Simulation summary

r2SCAN gives an O atom (bonded to 3 Ga; 2.71 Å from the defect) at an O vacancy with one H 3.9 Å away (charge -1; as H on metal; the missing O was bonded to 2 Ga and 1 Zn; the metals nearest to the vacant site are Zn at 1.2 Å, Ga at 1.8 Å, Ga at 2.2 Å, Zn at 3.1 Å and Zn at 3.6 Å) in amorphous oxide with a metal composition of In:Ga:Zn = 1:3:2 (remark: such values missed their lab check; a learned potential made the glass; metals trap two of the electrons, and in HSE06 such forms are almost never as stable as charge +1; includes a lasting rearrangement of the glass) a ¹⁷O C_Q of 5.61 MHz and an electric-field-gradient (EFG) asymmetry η of 0.33. LAK on r2SCAN geometries predicts that an O atom (bonded to 3 Ga; 3.35 Å from the defect) at interstitial H (charge -1; as a hydroxyl; nearest metals Ga at 2.4 Å, Ga at 2.5 Å, Ga at 2.7 Å, Ga at 3.3 Å and Ga at 3.3 Å) in a-Ga2O3 (remark: such values missed their lab check; a learned potential made the glass; metals trap two of the electrons; includes a lasting rearrangement of the glass; the sign means little, as η is near 1) has a ¹⁷O C_Q of -3.85 MHz. HSE06 on r2SCAN geometries gives an O atom (bonded to 3 In and 1 Zn at 2.07 to 2.19 Å) in amorphous oxide with a metal composition of In:Ga:Zn = 4:1:1 (melt-quench model no. 5, without defects) (remark: such values missed their lab check; a learned potential made the glass; the sign means little, as η is near 1) a ¹⁷O C_Q of 2.16 MHz. HSE06 on r2SCAN geometries gives an O atom (bonded to 2 In and 2 Zn; 3.58 Å from the defect) at an O vacancy holding two H (charge 0; as two H on metals; the missing O was bonded to 1 In and 3 Zn; nearest metals Zn at 1.8 Å, In at 1.8 Å, Zn at 2.2 Å, Zn at 2.7 Å and In at 3.2 Å) in amorphous indium zinc oxide with an atomic In:Zn ratio of 1:2 (remark: such values missed their lab check; a learned potential made the glass) a ¹⁷O C_Q of -3.33 MHz. HSE06 on r2SCAN geometries predicts that an O atom (bonded to 2 Ga and 1 Zn at 1.83 to 1.98 Å) (the lower in coupling of 2 such) in amorphous Ga-Zn oxide (Ga:Zn = 2:1) (defect-free, quenched sample 8) (remark: such values missed their lab check; a learned potential made the glass; the sign means little, as η is near 1) has a ¹⁷O C_Q of -5.85 MHz. LAK on r2SCAN geometries predicts that an O atom (bonded to 3 In; 3.85 Å from the defect) at interstitial H (charge -1; as a hydroxyl; nearest metals Ga at 2.4 Å, In at 2.6 Å, Ga at 2.8 Å, In at 3.0 Å and In at 3.1 Å) in amorphous indium gallium oxide with an atomic In:Ga ratio of 2:1 (remark: such values missed their lab check; a learned potential made the glass; metals trap two of the electrons, and in HSE06 such forms are almost never as stable as charge +1) has a ¹⁷O C_Q of 5.11 MHz. HSE06 on r2SCAN geometries predicts that an O atom (bonded to 1 In and 2 Zn; to 1 In and 3 Zn without the defect; 1.53 Å from the defect) at interstitial H (charge -1; as a hydroxyl; nearest metals Zn at 2.3 Å, Zn at 2.5 Å, Zn at 2.7 Å, In at 2.7 Å and In at 2.7 Å) in amorphous indium zinc oxide with an atomic In:Zn ratio of 1:3 (remark: such values missed their lab check; a learned potential made the glass; it may ionize in a larger cell; metals trap two of the electrons, and in HSE06 such forms are almost never as stable as charge +1) has a ¹⁷O C_Q of 2.70 MHz. r2SCAN gives an O atom (bonded to 3 Ga; 3.46 Å from the defect) at an O vacancy (charge 0; the missing O was bonded to 3 Ga; nearest metals Ga at 1.6 Å, Ga at 1.7 Å, Ga at 2.3 Å, Ga at 2.9 Å and Ga at 3.1 Å) in amorphous In-Ga oxide (In:Ga = 1:2) (remark: such values missed their lab check; a learned potential made the glass) a ¹⁷O C_Q of 4.80 MHz and an electric-field-gradient (EFG) asymmetry η of 0.38. HSE06 on r2SCAN geometries predicts that an O atom (bonded to 1 Ga and 2 Zn; 3.67 Å from the defect) at an O vacancy holding one H (charge -1; as H on metal; the missing O was bonded to 2 Ga and 2 Zn; nearest metals Zn at 1.8 Å, Zn at 2.2 Å, Ga at 2.7 Å, Ga at 3.1 Å and Ga at 3.4 Å) in amorphous oxide with a metal composition of In:Ga:Zn = 1:3:6 (remark: such values missed their lab check; a learned potential made the glass; it may ionize in a larger cell; metals trap two of the electrons, and in HSE06 such forms are almost never as stable as charge +1) has a ¹⁷O C_Q of 4.63 MHz. LAK on r2SCAN geometries predicts that an O atom (bonded to 3 In and 1 Zn; 3.75 Å from the defect) at interstitial H (charge -1; as H on metal; nearest metals Zn at 1.9 Å, In at 1.9 Å, In at 2.1 Å, In at 3.1 Å and In at 3.2 Å) in amorphous oxide with a metal composition of In:Ga:Zn = 3:1:1 (remark: such values missed their lab check; a learned potential made the glass; usually not the lowest form at this charge; includes a lasting rearrangement of the glass) has a ¹⁷O C_Q of 2.27 MHz. HSE06 on r2SCAN geometries gives an O atom (bonded to 2 In and 1 Ga; 2.71 Å from the defect) at an O vacancy (charge +2; the missing O was bonded to 3 In and 1 Ga; nearest metals In at 2.4 Å, In at 2.5 Å, Ga at 2.7 Å, In at 2.7 Å and Ga at 3.2 Å) in amorphous indium gallium oxide with an atomic In:Ga ratio of 1:1 (remark: such values missed their lab check; a learned potential made the glass; the structure isn't a minimum in HSE06) a ¹⁷O C_Q of 4.27 MHz. HSE06 on r2SCAN geometries predicts that an O atom (bonded to 2 In and 2 Ga; 2.46 Å from the defect) at an O vacancy holding two H (charge +2; as one H on metal and a hydroxyl; the missing O was bonded to 3 In and 1 Ga; nearest metals Ga at 2.0 Å, In at 2.1 Å, In at 2.2 Å, In at 2.4 Å and In at 3.6 Å) in amorphous indium gallium oxide with an atomic In:Ga ratio of 3:1 (remark: such values missed their lab check; a learned potential made the glass; the sign means little, as η is near 1) has a ¹⁷O C_Q of 3.43 MHz. r2SCAN predicts that an O atom (bonded to 1 In, 1 Ga and 1 Zn; 2.98 Å from the defect) at an O vacancy holding two H (charge 0; as two H on metals; the missing O was bonded to 1 In and 3 Zn; nearest metals Zn at 1.8 Å, In at 1.9 Å, Zn at 2.0 Å, Zn at 3.2 Å and Zn at 3.2 Å) in low-density amorphous InGaZnO4 (4.75 g/cm³) (remark: such values missed their lab check; a learned potential made the glass; includes a lasting rearrangement of the glass) has a ¹⁷O C_Q of 4.21 MHz and an electric-field-gradient (EFG) asymmetry η of 0.56. HSE06 on r2SCAN geometries gives an O atom (bonded to 2 In and 2 Zn; 3.37 Å from the defect) at an O vacancy holding one H (charge -1; as H on metal; the missing O was bonded to 3 In and 1 Zn; nearest metals In at 1.8 Å, In at 2.2 Å, Zn at 2.2 Å, In at 2.3 Å and Zn at 3.7 Å) in amorphous oxide with a metal composition of In:Ga:Zn = 2:1:2 (remark: such values missed their lab check; a learned potential made the glass; it may ionize in a larger cell; metals trap two of the electrons, and in HSE06 such forms are almost never as stable as charge +1) a ¹⁷O C_Q of -1.96 MHz. LAK on r2SCAN geometries gives an O atom (bonded to 3 In and 1 Zn; 2.65 Å from the defect) at an O vacancy holding one H (charge -1; as H on metal; the missing O was bonded to 3 In and 1 Ga; nearest metals In at 2.2 Å, In at 2.6 Å, Ga at 2.7 Å, In at 2.8 Å and In at 3.3 Å) in amorphous oxide with a metal composition of In:Ga:Zn = 5:1:6 (remark: such values missed their lab check; a learned potential made the glass; it may ionize in a larger cell; metals trap two of the electrons, and in HSE06 such forms are almost never as stable as charge +1) a ¹⁷O C_Q of 1.14 MHz. r2SCAN predicts that an O atom (neighbours Ga at 1.91 Å (which has 4 O), Ga at 2.02 Å (6 O), In at 2.16 Å (4 O), In at 2.29 Å (6 O); 2.45 Å from the defect) at interstitial H (charge -1; as H on metal; nearest metals Ga at 1.7 Å, In at 2.1 Å, In at 2.1 Å, In at 2.9 Å and Ga at 3.2 Å) in amorphous oxide with a metal composition of In:Ga:Zn = 3:2:1 (remark: such values missed their lab check; a learned potential made the glass; usually not the lowest form at this charge; the sign means little, as η is near 1) has a ¹⁷O C_Q of 2.26 MHz and an electric-field-gradient (EFG) asymmetry η of 0.90.